Simulation summary

Task: estimate the DFT (PBEsol) result for a neutral interstitial nitrogen atom in HfTiMo2Si4 (Pm) (32-atom cell).
Answer: mean density of states in a window of roughly ±0.4 eV centred on EF 0.550 states/eV per atom

Task: estimate the MS2 result for Pd3Li (Pm-3m).
Answer: mean density of states in a window of roughly ±0.4 eV centred on EF 0.765 states/eV per atom

Q: What does DFT (PBEsol) give for Nb3Ag (P2/m)?
A: The mean density of states in a window of roughly ±0.4 eV centred on EF is 0.819 states/eV per atom.

Q: What does PBEsol+D3(BJ) give for CdSe (P63/mmc) (remark: doubtful)?
A: The mean density of states in a window of roughly ±0.4 eV centred on EF is 0.061 states/eV per atom.